gaseous P(NCO)3, name: tris(isocyanato)phosphine by ωB97M-V//ωB97X-D3(BJ) => nitrogen 2p content of the orbital vacated by vertical electron removal 32 %, phosphorus 3p content of the orbital vacated by vertical electron removal 30 %, phosphorus 3s content of the orbital vacated by vertical electron removal 18 %, oxygen 2p content of the orbital vacated by vertical electron removal 14 %, RMS radius of the vertically ionized orbital 2.1 Å